Simulation summary

Calculations on hexagonal AcAlSi (P-6m2) with linear response in PBEsol yield a λ of 0.16. With HSE06 hybrid DFT, we obtain for monoclinic LiTbW2O8 (P2) (remark: 4f levels left out) a calculated minimum direct energy gap of 5.15 eV.